Q: What does PBEsol give for a sheet of SnPt2S2Se4 (C2) (1 layer)?
A: The E_vac − E_VBM is 5.96 eV.